DFT results

the Cr/Al₂O₃ interface was studied in r²SCAN with HSE06 band edges (remark: a learned potential made the glass; doubtful), where its ΦBp equals 4.182 eV.